DFT results

IrCo2Al3 (space group P4/mmm, tetragonal), indium dopant on an iridium site (In_Ir), 1 in 4
functional: PBEsol+DMFT
maximum PM-phase persistent d-shell moment: 0.297 Bohr magnetons
instantaneous d-shell moment (maximum over sites): 1.340 Bohr magnetons

LaYRuPd (space group F-43m)
functional: PBEsol+DMFT
maximum PM-phase persistent d-shell moment: 0.066 Bohr magnetons
instantaneous d-shell moment (maximum over sites): 1.477 Bohr magnetons
ratio of the quasiparticle effective mass to the band mass: 1.084

CoAl3 (space group P-3m1, trigonal)
functional: PBEsol+DMFT
maximum PM-phase persistent d-shell moment: 0.341 Bohr magnetons
instantaneous d-shell moment (maximum over sites): 1.387 Bohr magnetons

SrRuGe3 (11-20) (space group P63/mmc, hexagonal), 6.1 Å film
functional: PBEsol+DMFT
maximum PM-phase persistent d-shell moment: 0.047 Bohr magnetons
instantaneous d-shell moment (maximum over sites): 1.443 Bohr magnetons
ratio of the quasiparticle effective mass to the band mass: 1.040

Rh2Ni3, slab cut parallel to the (001) plane, about 13 Å thick ({110} on the underlying cubic axes), with Cu for the outermost Ni
functional: PBEsol+DMFT
maximum PM-phase persistent d-shell moment: 0.245 Bohr magnetons
instantaneous d-shell moment (maximum over sites): 1.254 Bohr magnetons
ratio of the quasiparticle effective mass to the band mass: 1.516

SrPtPdO6 (11-20) (space group P312, trigonal), 5.2 Å film
functional: PBEsol+DMFT
maximum PM-phase persistent d-shell moment: 0.033 Bohr magnetons
instantaneous d-shell moment (maximum over sites): 1.128 Bohr magnetons

β-MoB2 (space group R-3m)
functional: PBEsol+DMFT
maximum PM-phase persistent d-shell moment: 0.026 Bohr magnetons
instantaneous d-shell moment (maximum over sites): 1.720 Bohr magnetons

Sc12TiIn3 (space group P4/mmm, tetragonal)
functional: PBEsol+DMFT
maximum PM-phase persistent d-shell moment: 0.459 Bohr magnetons
instantaneous d-shell moment (maximum over sites): 1.764 Bohr magnetons

RuSn2 (space group I4/mcm, tetragonal), iron dopant on a ruthenium site (Fe_Ru), 12.5% Fe
functional: PBEsol+DMFT
maximum PM-phase persistent d-shell moment: 2.203 Bohr magnetons
instantaneous d-shell moment (maximum over sites): 2.498 Bohr magnetons

MgNi4As2 (0 0 1) (space group P42/mnm, tetragonal), 5.5 Å film
functional: PBEsol+DMFT
maximum PM-phase persistent d-shell moment: 0.136 Bohr magnetons
instantaneous d-shell moment (maximum over sites): 0.995 Bohr magnetons
ratio of the quasiparticle effective mass to the band mass: 1.539

La2Ni3Si2 (space group C2/m), (001) surface, 5.9 Å film
functional: PBEsol+DMFT
maximum PM-phase persistent d-shell moment: 0.067 Bohr magnetons
instantaneous d-shell moment (maximum over sites): 0.992 Bohr magnetons
ratio of the quasiparticle effective mass to the band mass: 1.155

TiTaNi2Al4 (space group Pmm2, orthorhombic)
functional: PBEsol+DMFT
maximum PM-phase persistent d-shell moment: 0.229 Bohr magnetons
instantaneous d-shell moment (maximum over sites): 1.637 Bohr magnetons
ratio of the quasiparticle effective mass to the band mass: 1.173